Relaxed structures from a DFT study of interstitial Cu at the Te core of the Frank partial of interstitial type in CdTe (F-43m)

They can include metastable forms and reference structures, such as a clean host or a free molecule. Learned potentials proposed many of the starting structures, and made any amorphous part.

The defect in the dipole's cell (Cd312CuTe312, charge +1), relaxed in r2SCAN:
625
Lattice="24.1519 -24.6526 0.0031 23.9229 24.6526 -0.1369 0 0 18.5481" pbc="T T T"
Te 33.359 -8.484 -0.061
Cd 41.641 2.279 -0.071
Te 25.322 3.309 -0.065
Te 33.549 3.318 -0.069
Cd 28.047 4.231 -0.06
Cd 19.751 4.261 -0.053
Cd 35.856 5.057 -0.065
Te 19.873 7.14 -0.076
Te 28.047 7.088 -0.088
Cd 22.601 8.015 -0.082
Cd 30.724 8.106 -0.107
Te 11.854 8.562 -0.057
Te 30.763 10.982 -0.115
Te 14.635 11.653 -0.054
Cd 25.373 11.793 -0.105
Cd 17.415 12.195 -0.08
Cd 28.078 15.627 -0.12
Te 28.078 18.467 -0.119
Te 25.293 -19.407 -0.013
Cd 27.926 -18.433 -0.004
Te 27.927 -15.616 -0.024
Cd 30.617 -14.77 -0.022
Cd 22.634 -14.658 -0.021
Te 14.684 -12.518 -0.006
Te 30.631 -11.954 -0.045
Te 22.636 -11.824 -0.03
Cd 25.305 -10.852 -0.036
Te 9.508 -9.481 0.011
Cd 12.033 -8.118 0.026
Te 25.344 -8.012 -0.043
Cd 36.138 -7.944 -0.028
Cd 28.05 -7.115 -0.047
Te 12.188 -5.279 0.05
Cd 6.763 -5.103 0.042
Te 36.085 -5.069 0.017
Te 28.109 -4.265 -0.044
Cd 30.851 -3.432 -0.038
Cd 22.64 -3.312 -0.049
Te 6.72 -2.277 0.041
Cd 4.057 -1.371 0.022
Te 30.867 -0.546 -0.004
Cd 17.01 0.329 -0.02
Cd 33.594 0.353 -0.016
Cd 25.351 0.456 -0.045
Te 17.018 3.338 -0.013
Cd 14.689 8.79 -0.045
Cd 25.489 -22.229 0.051
Te 3.985 1.446 0.109
Cd 11.798 5.812 0.273
Cd 37.723 1.994 1.065
Cd 40.486 -1.372 2.031
Te 43.106 -2.341 2.135
Te 40.236 -5.802 2.187
Cd 42.986 -5.145 2.18
Te 16.014 -4.67 2.226
Cd 8.015 -1.144 2.234
Cd 13.399 -0.917 2.159
Te 18.544 -0.509 2.248
Te 40.318 1.411 2.227
Cd 45.527 2.396 2.171
Te 21.191 3.336 2.248
Te 12.838 4.098 2.186
Cd 32.145 4.278 2.246
Te 37.392 4.523 2.235
Cd 15.612 4.607 2.2
Cd 39.95 5.775 2.157
Te 23.97 7.082 2.238
Te 32.106 7.182 2.211
Te 15.846 7.519 2.249
Cd 26.678 8.019 2.231
Cd 18.602 8.228 2.239
Cd 34.561 8.681 2.161
Te 26.729 10.868 2.215
Te 18.65 11.082 2.235
Te 34.688 11.53 2.185
Cd 21.381 11.869 2.223
Cd 29.396 11.889 2.204
Te 21.412 14.704 2.205
Te 29.452 14.745 2.198
Cd 24.103 15.601 2.2
Cd 16.089 16.038 2.215
Cd 32.035 15.952 2.193
Te 24.104 18.433 2.185
Cd 26.753 19.417 2.196
Cd 24.113 23.233 2.172
Te 24.244 -23.25 2.348
Te 21.393 -19.442 2.308
Cd 24.015 -18.426 2.307
Te 16.003 -16.059 2.31
Te 31.926 -15.765 2.281
Te 23.964 -15.599 2.298
Cd 18.598 -14.893 2.297
Cd 26.621 -14.637 2.292
Te 34.684 -12.304 2.26
Te 18.646 -12.056 2.291
Cd 13.289 -11.759 2.315
Te 26.636 -11.808 2.283
Cd 21.262 -10.926 2.286
Cd 29.338 -10.941 2.275
Te 37.431 -9.037 2.287
Te 13.434 -8.914 2.333
Te 21.31 -8.077 2.277
Te 29.368 -8.105 2.274
Cd 15.948 -7.535 2.271
Cd 32.117 -7.36 2.261
Cd 23.983 -7.083 2.274
Te 8.213 -5.864 2.335
Te 32.147 -4.494 2.283
Te 24.03 -4.233 2.264
Cd 18.577 -3.397 2.276
Cd 26.741 -3.321 2.274
Te 2.829 -2.4 2.339
Te 34.904 -0.879 2.346
Te 26.76 -0.466 2.271
Cd 29.489 0.432 2.311
Cd 21.245 0.476 2.25
Te 8.274 1.639 2.259
Cd 5.523 2.402 2.299
Te 29.447 3.297 2.26
Cd 23.93 4.231 2.255
Te 5.066 5.202 2.292
Cd 7.714 6.074 2.297
Cd 10.515 9.54 2.252
Cd 13.346 12.756 2.266
Cd 10.761 -4.572 2.36
Cd 34.93 -3.817 2.353
Te 10.776 -1.743 2.768
Cd 37.072 0.03 4.013
Cd 11.833 5.69 4.247
Te 39.044 -2.048 4.359
Cd 38.912 -4.834 4.507
Cd 44.379 -1.417 4.463
Te 44.274 1.391 4.473
Te 17.02 3.379 4.489
Cd 19.773 4.274 4.549
Te 41.381 5.083 4.483
Te 35.96 7.915 4.48
Cd 30.727 8.103 4.531
Te 11.852 8.467 4.526
Cd 14.675 8.774 4.544
Cd 38.486 9.275 4.495
Te 22.683 10.87 4.543
Te 30.761 10.978 4.523
Cd 25.379 11.801 4.534
Cd 17.402 12.183 4.549
Cd 33.295 12.309 4.508
Te 25.425 14.644 4.519
Te 17.379 15.009 4.535
Cd 28.086 15.641 4.514
Cd 20.124 15.71 4.522
Te 20.124 18.526 4.498
Te 28.103 18.484 4.505
Cd 22.804 19.413 4.501
Te 22.854 22.239 4.485
Cd 25.604 -22.244 4.604
Te 25.311 -19.422 4.615
Cd 20.068 -18.516 4.623
Cd 27.943 -18.451 4.608
Te 19.996 -15.702 4.618
Te 27.929 -15.631 4.603
Cd 30.615 -14.779 4.588
Cd 22.626 -14.653 4.611
Te 14.69 -12.532 4.63
Te 30.628 -11.961 4.593
Te 22.63 -11.82 4.607
Cd 33.38 -11.301 4.589
Cd 17.245 -11.242 4.606
Cd 25.3 -10.848 4.598
Te 33.355 -8.463 4.592
Te 17.344 -8.389 4.585
Te 25.341 -8.008 4.595
Cd 36.139 -7.941 4.612
Cd 19.937 -7.182 4.598
Cd 28.048 -7.111 4.592
Cd 6.784 -5.065 4.625
Te 19.981 -4.316 4.579
Te 28.107 -4.261 4.596
Cd 14.69 -3.963 4.612
Cd 30.851 -3.433 4.603
Cd 22.659 -3.312 4.583
Te 6.797 -2.226 4.563
Cd 4.103 -1.372 4.635
Te 14.723 -1.067 4.601
Te 22.655 -0.454 4.563
Te 30.865 -0.546 4.638
Cd 33.593 0.352 4.627
Cd 17.202 0.456 4.568
Cd 25.375 0.459 4.589
Te 4.12 1.45 4.587
Cd 41.621 2.283 4.567
Te 25.333 3.312 4.573
Te 33.547 3.317 4.57
Cd 28.056 4.233 4.578
Cd 35.854 5.057 4.576
Te 9.062 5.174 4.604
Te 19.877 7.148 4.56
Te 28.05 7.089 4.55
Cd 22.608 8.021 4.557
Te 14.622 11.634 4.582
Te 9.501 -9.498 4.65
Cd 12.041 -8.182 4.665
Te 12.169 -5.336 4.697
Te 36.086 -5.065 4.658
Cd 9.416 2.395 4.782
Cu 10.769 -1.732 5.223
Te 12.213 2.031 5.542
Cd 37.719 1.995 5.691
Cd 40.483 -1.372 6.675
Te 12.962 4.46 6.689
Te 40.229 -5.814 6.825
Cd 42.978 -5.152 6.82
Te 43.101 -2.346 6.78
Cd 12.969 -0.426 6.775
Cd 45.549 2.391 6.761
Cd 15.902 4.562 6.817
Cd 39.947 5.779 6.797
Cd 34.562 8.673 6.806
Cd 10.519 9.448 6.847
Te 34.685 11.521 6.828
Cd 29.393 11.885 6.841
Te 21.403 14.694 6.842
Te 29.442 14.741 6.836
Cd 24.095 15.596 6.836
Cd 32.02 15.953 6.822
Te 24.106 18.429 6.817
Cd 26.756 19.414 6.815
Cd 24.129 23.236 6.789
Te 24.27 -23.246 6.887
Te 21.391 -19.447 6.935
Te 29.205 -19.44 6.934
Cd 24.01 -18.427 6.92
Te 31.911 -15.765 6.912
Te 23.961 -15.6 6.924
Cd 18.594 -14.889 6.935
Cd 26.617 -14.638 6.91
Te 34.684 -12.38 6.89
Te 18.638 -12.051 6.932
Te 26.631 -11.809 6.915
Cd 21.257 -10.927 6.926
Cd 29.332 -10.941 6.908
Te 37.421 -9.06 6.924
Te 21.306 -8.077 6.921
Te 29.367 -8.105 6.911
Cd 15.979 -7.618 6.931
Cd 32.115 -7.355 6.917
Cd 23.979 -7.082 6.913
Te 16.096 -4.754 6.913
Te 32.149 -4.49 6.926
Te 24.027 -4.23 6.909
Cd 18.627 -3.399 6.904
Cd 26.739 -3.319 6.914
Te 2.849 -2.4 6.939
Cd 7.99 -1.282 6.894
Te 18.611 -0.506 6.864
Te 26.754 -0.464 6.92
Cd 21.304 0.483 6.888
Te 40.31 1.409 6.869
Te 21.193 3.342 6.869
Te 29.446 3.296 6.902
Cd 23.935 4.235 6.887
Cd 32.146 4.275 6.887
Te 37.392 4.519 6.873
Cd 7.706 6.088 6.887
Te 23.97 7.084 6.878
Te 32.104 7.179 6.851
Te 15.811 7.476 6.874
Cd 26.679 8.018 6.869
Cd 18.587 8.211 6.872
Te 26.726 10.867 6.855
Te 18.63 11.063 6.87
Cd 21.366 11.858 6.859
Cd 13.335 12.734 6.903
Cd 16.078 16.025 6.853
Te 15.998 -16.055 6.955
Cd 13.295 -11.791 6.957
Te 13.445 -8.948 6.976
Te 8.165 -5.863 6.956
Cd 10.732 -4.636 7.007
Cd 34.932 -3.81 6.994
Te 34.916 -0.871 6.988
Cd 29.484 0.431 6.952
Te 7.984 1.513 7.047
Cd 5.293 2.398 6.969
Te 10.673 -1.854 7.657
Cd 37.071 0.035 8.682
Te 14.742 -1.014 8.92
Te 39.04 -2.055 9.001
Cd 11.664 5.615 9.03
Cd 38.909 -4.841 9.147
Cd 44.398 -1.417 9.094
Te 44.31 1.393 9.084
Te 41.387 5.08 9.116
Te 35.963 7.91 9.124
Cd 38.485 9.279 9.144
Cd 33.289 12.317 9.145
Te 20.126 18.519 9.133
Te 28.065 18.463 9.143
Cd 22.807 19.415 9.133
Te 22.878 22.244 9.111
Cd 25.434 -22.234 9.232
Te 25.276 -19.41 9.248
Cd 27.905 -18.43 9.229
Te 27.913 -15.616 9.234
Cd 30.6 -14.772 9.219
Cd 22.629 -14.658 9.243
Te 30.627 -11.957 9.225
Te 22.629 -11.824 9.243
Cd 33.394 -11.352 9.222
Cd 25.298 -10.85 9.232
Te 33.357 -8.503 9.227
Te 25.339 -8.01 9.232
Cd 36.133 -7.953 9.248
Cd 19.938 -7.176 9.244
Cd 28.044 -7.112 9.228
Te 19.977 -4.307 9.238
Te 28.105 -4.262 9.234
Cd 14.655 -3.926 9.187
Cd 30.847 -3.43 9.242
Cd 22.658 -3.31 9.231
Te 6.725 -2.289 9.225
Te 22.639 -0.451 9.232
Cd 17.246 0.428 9.173
Cd 25.364 0.459 9.24
Te 3.917 1.415 9.219
Cd 41.657 2.282 9.184
Te 25.322 3.311 9.214
Te 33.549 3.315 9.211
Te 17.059 3.36 9.164
Cd 28.048 4.231 9.217
Cd 19.822 4.277 9.194
Cd 35.86 5.049 9.219
Te 19.864 7.147 9.198
Te 28.047 7.087 9.189
Cd 22.6 8.018 9.194
Cd 30.725 8.102 9.17
Te 11.84 8.397 9.154
Cd 14.664 8.73 9.198
Te 22.669 10.865 9.182
Te 30.759 10.978 9.16
Te 14.604 11.59 9.218
Cd 25.367 11.791 9.173
Cd 17.383 12.162 9.188
Te 25.408 14.633 9.158
Te 17.367 14.989 9.172
Cd 28.069 15.622 9.155
Cd 20.112 15.701 9.159
Cd 20.072 -18.515 9.253
Te 19.997 -15.701 9.252
Te 14.683 -12.527 9.29
Cd 17.248 -11.259 9.263
Te 9.489 -9.491 9.281
Te 17.354 -8.405 9.264
Cd 12.047 -8.216 9.303
Te 12.181 -5.372 9.318
Cd 6.748 -5.113 9.279
Te 36.083 -5.078 9.294
Cd 4.054 -1.404 9.285
Te 30.863 -0.545 9.277
Cd 33.591 0.35 9.263
Te 8.943 5.119 9.251
Cd 9.128 2.347 9.493
Cd 37.748 1.984 10.368
Te 11.787 1.931 10.951
Cd 40.494 -1.373 11.304
Cd 13.439 -0.531 11.294
Te 12.96 4.443 11.339
Te 43.114 -2.347 11.41
Cd 45.508 2.389 11.417
Cd 39.961 5.772 11.435
Cd 34.56 8.685 11.441
Cd 24.121 23.231 11.44
Te 31.909 -15.745 11.538
Te 34.688 -12.44 11.53
Cd 29.33 -10.94 11.542
Te 29.365 -8.105 11.545
Cd 32.116 -7.366 11.541
Te 40.232 -5.823 11.461
Cd 42.982 -5.153 11.454
Te 16.025 -4.689 11.535
Cd 18.581 -3.398 11.548
Te 18.514 -0.503 11.546
Cd 21.229 0.468 11.544
Te 40.357 1.411 11.496
Te 21.173 3.331 11.533
Te 29.443 3.298 11.539
Cd 23.92 4.225 11.533
Cd 32.143 4.279 11.524
Te 37.403 4.52 11.515
Cd 15.93 4.553 11.502
Te 23.961 7.076 11.513
Te 32.105 7.183 11.489
Te 15.794 7.454 11.528
Cd 26.671 8.013 11.506
Cd 18.574 8.198 11.521
Cd 10.546 9.373 11.528
Te 26.724 10.863 11.49
Te 18.615 11.049 11.51
Te 34.684 11.535 11.465
Cd 21.352 11.85 11.5
Cd 29.391 11.886 11.479
Cd 13.327 12.717 11.54
Te 21.392 14.686 11.48
Te 29.445 14.743 11.471
Cd 24.083 15.593 11.476
Cd 16.072 16.015 11.49
Cd 32.025 15.962 11.467
Te 24.094 18.426 11.458
Cd 26.746 19.405 11.466
Te 24.225 -23.251 11.564
Te 21.378 -19.447 11.574
Te 29.157 -19.409 11.563
Cd 23.996 -18.423 11.568
Te 16.008 -16.062 11.594
Te 23.955 -15.598 11.564
Cd 18.603 -14.896 11.579
Cd 26.61 -14.635 11.553
Te 18.648 -12.059 11.583
Cd 13.287 -11.758 11.612
Te 26.629 -11.807 11.551
Cd 21.263 -10.928 11.565
Te 37.416 -9.076 11.558
Te 13.427 -8.911 11.646
Te 21.309 -8.078 11.563
Cd 15.951 -7.555 11.566
Cd 23.982 -7.084 11.553
Te 8.181 -5.852 11.596
Cd 10.754 -4.61 11.626
Te 32.145 -4.5 11.559
Te 24.028 -4.233 11.551
Cd 34.927 -3.824 11.628
Cd 26.739 -3.321 11.554
Te 2.84 -2.409 11.612
Cd 7.963 -1.368 11.558
Te 34.9 -0.886 11.624
Te 26.753 -0.466 11.561
Cd 29.482 0.434 11.59
Te 7.641 1.412 11.638
Cd 5.018 2.437 11.578
Cd 7.662 6.122 11.573
Te 10.79 -1.749 11.694
Cd 37.068 0.026 13.291
Te 39.046 -2.051 13.628
Cd 44.39 -1.415 13.734
Cd 33.398 -11.345 13.839
Cd 38.912 -4.837 13.777
Te 14.523 -0.983 13.822
Te 44.311 1.394 13.756
Cd 41.656 2.278 13.842
Te 33.551 3.318 13.845
Te 41.389 5.077 13.761
Cd 11.673 5.365 13.846
Te 19.857 7.135 13.839
Te 28.046 7.087 13.824
Te 35.963 7.918 13.757
Cd 22.593 8.01 13.831
Cd 30.723 8.107 13.805
Te 11.816 8.232 13.82
Cd 38.489 9.281 13.777
Te 22.669 10.858 13.815
Te 30.762 10.984 13.797
Cd 25.366 11.789 13.807
Cd 17.363 12.147 13.83
Cd 33.291 12.335 13.782
Te 25.411 14.632 13.792
Te 17.358 14.977 13.809
Cd 28.073 15.621 13.792
Cd 20.102 15.696 13.798
Te 20.121 18.515 13.772
Te 28.074 18.462 13.784
Cd 22.802 19.412 13.778
Te 22.869 22.243 13.76
Cd 25.398 -22.239 13.909
Te 25.267 -19.413 13.891
Cd 20.074 -18.52 13.902
Cd 27.892 -18.425 13.891
Te 20.004 -15.706 13.897
Te 27.91 -15.611 13.874
Cd 30.597 -14.766 13.855
Cd 22.634 -14.657 13.89
Te 14.692 -12.526 13.922
Te 30.629 -11.951 13.856
Te 22.634 -11.824 13.884
Cd 17.245 -11.229 13.895
Cd 25.303 -10.853 13.875
Te 9.496 -9.469 13.925
Te 33.359 -8.499 13.854
Te 17.336 -8.375 13.89
Cd 12.014 -8.093 13.948
Te 25.343 -8.013 13.871
Cd 36.136 -7.952 13.882
Cd 19.93 -7.172 13.879
Cd 28.048 -7.115 13.867
Cd 6.763 -5.125 13.93
Te 36.086 -5.077 13.929
Te 19.962 -4.305 13.867
Te 28.106 -4.265 13.872
Cd 14.642 -3.835 13.851
Cd 30.848 -3.433 13.875
Cd 22.643 -3.312 13.865
Te 6.776 -2.3 13.927
Cd 4.104 -1.399 13.926
Te 22.62 -0.453 13.862
Te 30.862 -0.546 13.912
Cd 17.081 0.378 13.875
Cd 33.587 0.353 13.899
Cd 25.347 0.456 13.872
Te 3.881 1.417 13.928
Te 16.999 3.348 13.862
Te 25.318 3.308 13.854
Cd 28.044 4.23 13.854
Cd 19.768 4.259 13.854
Te 8.888 5.109 13.88
Cd 35.859 5.059 13.852
Cd 14.611 8.712 13.86
Te 14.583 11.571 13.857
Te 12.119 -5.243 14.001
Cd 8.808 2.295 13.998
Te 11.603 1.856 14.087
Cd 11.517 -1.004 14.302
Cd 37.738 1.991 14.962
Cd 40.487 -1.373 15.941
Te 43.107 -2.343 16.049
Te 34.69 -12.411 16.148
Te 40.231 -5.813 16.096
Cd 42.981 -5.149 16.091
Te 40.329 1.41 16.137
Cd 45.533 2.388 16.085
Te 37.399 4.514 16.147
Cd 39.954 5.773 16.072
Te 23.963 7.075 16.148
Te 32.105 7.184 16.123
Cd 26.672 8.014 16.142
Cd 34.559 8.689 16.074
Cd 10.536 9.4 16.1
Te 26.726 10.864 16.124
Te 18.634 11.071 16.146
Te 34.687 11.539 16.096
Cd 21.369 11.862 16.134
Cd 29.392 11.887 16.115
Te 21.404 14.697 16.114
Te 29.447 14.743 16.11
Cd 24.096 15.6 16.11
Cd 16.077 16.025 16.125
Cd 32.026 15.967 16.112
Te 24.107 18.432 16.095
Cd 26.76 19.413 16.108
Cd 24.13 23.237 16.075
Te 21.387 -19.449 16.22
Te 29.179 -19.395 16.208
Cd 24.004 -18.424 16.218
Te 16.008 -16.061 16.229
Te 31.903 -15.714 16.179
Te 23.966 -15.598 16.208
Cd 18.6 -14.889 16.212
Cd 26.623 -14.638 16.206
Te 18.645 -12.052 16.21
Te 26.636 -11.809 16.193
Cd 13.284 -11.739 16.228
Cd 21.263 -10.926 16.202
Cd 29.337 -10.946 16.182
Te 37.42 -9.06 16.195
Te 13.423 -8.893 16.248
Te 21.308 -8.076 16.194
Te 29.37 -8.109 16.182
Cd 15.946 -7.531 16.208
Cd 32.119 -7.36 16.17
Cd 23.981 -7.084 16.188
Te 16.018 -4.672 16.18
Te 32.149 -4.495 16.192
Te 24.023 -4.233 16.183
Cd 18.571 -3.383 16.18
Cd 26.735 -3.322 16.188
Te 2.849 -2.401 16.242
Te 18.5 -0.499 16.189
Te 26.75 -0.467 16.19
Cd 29.479 0.432 16.225
Cd 21.206 0.468 16.172
Te 21.164 3.331 16.173
Te 29.444 3.297 16.173
Cd 23.909 4.224 16.168
Cd 32.144 4.28 16.157
Cd 15.896 4.569 16.233
Cd 7.684 6.152 16.201
Te 15.819 7.497 16.174
Cd 18.592 8.221 16.161
Cd 13.331 12.734 16.179
Te 24.253 -23.244 16.269
Te 8.175 -5.85 16.261
Cd 10.683 -4.472 16.335
Cd 34.932 -3.816 16.262
Cd 8.062 -1.402 16.259
Te 34.91 -0.877 16.253
Te 7.647 1.401 16.332
Cd 5.043 2.452 16.265
Te 12.965 4.667 16.381
Te 10.764 -1.691 16.829
Te 12.014 2.106 16.953
Cd 37.069 0.032 17.934
Te 14.466 -0.868 18.215
Cd 9.359 2.502 18.242
Te 39.042 -2.049 18.267
Cd 38.912 -4.835 18.415
Cd 44.393 -1.415 18.369
Te 44.296 1.393 18.4
Te 41.388 5.078 18.396
Te 35.962 7.917 18.388
Cd 38.485 9.288 18.405
Cd 33.294 12.326 18.417
Te 25.417 14.636 18.428
Te 17.385 15.02 18.445
Cd 20.131 15.717 18.433
Te 20.132 18.533 18.407
Cd 22.814 19.421 18.413
Te 22.872 22.247 18.393
Cd 20.073 -18.518 18.539
Te 20.002 -15.704 18.529
Cd 33.393 -11.33 18.457
Cd 17.243 -11.235 18.526
Te 17.343 -8.382 18.514
Cd 19.932 -7.167 18.51
Te 19.96 -4.303 18.499
Cd 14.637 -3.705 18.461
Te 22.627 -0.454 18.481
Te 9.037 5.256 18.496
Te 22.678 10.865 18.451
